First-principles data

According to PBE+D3(BJ), Zr₂SSe₂Te in No. 156 (on the lattice of Mo2SSe2Te) has a calculated E_g of 0.00 eV. Experiment gives HfTiO4 (orthorhombic, Pbcn) an optical gap of 3.42 eV (film, annealed, indirect allowed transition, XPS Hf:Ti 0.38:0.62, optical absorption). According to mBJ, HfTiO₄ in No. 115 (on the lattice of HfZrO4) has a calculated E_g of 2.98 eV.